DFT results

formula; case; method; remark; recoil energy threshold for removal of Hf as HfClO2 [eV]
rearranged form of bare monoclinic HfO2(001), then modified (added HCl: 0.9 per nm²); recoil ejection of HfCl from the surface, outward kick normal to the surface on all of HfCl including shared ligands, 5 Hf-O and 1 Cl-Hf bonds to the surface, Hf 1.97 Å below the highest atom, A = 1.06 nm², T = 0 K; r2SCAN molecular dynamics; "not checked against measurements; it probably comes clear as an ion, and the cost of making it neutral is counted; may be off, as the trajectory didn't conserve energy well; it passes close to another atom; a weaker kick sends it skimming sideways, and might free it in the end; the threshold for a recoil of one of its atoms alone could be quite different"; 18.7